Compound & Space group & Case & Functional & Remark & Result \\
\hline
GaMg$_{3}$ & Pm$\bar{3}$m, #221 & (311) facet, 11.7 Å thick film & LDA & - & density of states within about 0.2 eV of the Fermi level 0.406 states/eV per atom \\
Ba$_{6}$InMg$_{2}$ & Fmmm, #69 & (100) facet, 9.1 Å thick film & HSE06 & - & density of states within about 0.2 eV of the Fermi level 0.830 states/eV per atom \\
Hf$_{2}$ScZn$_{9}$ & C2/m, #12 & (100) facet, 8.4 Å thick film & r²SCAN+SOC & - & density of states within about 0.2 eV of the Fermi level 0.573 states/eV per atom \\
GeNi$_{2}$Sr & R$\bar{3}$m, #166 & (11$\bar{2}$0) facet, 8.2 Å thick film & HISS & - & density of states within about 0.2 eV of the Fermi level 0.536 states/eV per atom \\
CuIn$_{4}$Ni & P4/mmm, #123 & - & r²SCAN & - & density of states within about 0.2 eV of the Fermi level 0.340 states/eV per atom \\
CaInMg & Pnma, #62 & (001) facet, 13.1 Å thick film & r²SCAN+SOC & - & density of states within about 0.2 eV of the Fermi level 0.701 states/eV per atom \\
Cu$_{5}$Pd$_{4}$ & I4/mmm, #139 & (110) facet, 22.6 Å thick film & r²SCAN & - & density of states within about 0.2 eV of the Fermi level 0.484 states/eV per atom \\
PdTi & P4/mmm, #123 & (110) facet, 3.9 Å thick film & PBEsol & - & density of states within about 0.2 eV of the Fermi level 1.787 states/eV per atom \\
Au$_{2}$MgY & P4/mmm, #123 & (110) facet, 4.8 Å thick film & MS0 & doubtful & density of states within about 0.2 eV of the Fermi level 0.747 states/eV per atom \\
Hf2Ni4ZnAl & P-3m1 & (11-20) surface, 10.1 Å film & HSE06 & - & density of states within about 0.2 eV of the Fermi level 0.458 states/eV per atom \\
Ru4CoAl5 & P4/mmm & - & LDA & - & density of states within about 0.2 eV of the Fermi level 0.748 states/eV per atom \\
GaMgPd$_{2}$ & Fm$\bar{3}$m, #225 & - & LDA & - & density of states within about 0.2 eV of the Fermi level 0.398 states/eV per atom; mean Fermi velocity 8.612 10⁵ m/s \\
Nb3W2Mo4 & P-3m1 & (10-10) surface, 11.7 Å film & r²SCAN & doubtful & density of states within about 0.2 eV of the Fermi level 0.684 states/eV per atom \\
MgRu$_{2}$Sn$_{2}$ & P4/mbm, #127 & (100) facet, 3.7 Å thick film & r²SCAN+SOC & doubtful & density of states within about 0.2 eV of the Fermi level 0.679 states/eV per atom \\
Ga$_{4}$Sr$_{3}$ & Immm, #71 & (010) facet, 9.4 Å thick film & PBEsol & - & density of states within about 0.2 eV of the Fermi level 0.736 states/eV per atom \\
Ge$_{3}$HfPd$_{3}$Sc$_{2}$ & Amm2, #38 & (010) facet, 11.6 Å thick film & rev-vdW-DF2 & - & density of states within about 0.2 eV of the Fermi level 0.532 states/eV per atom \\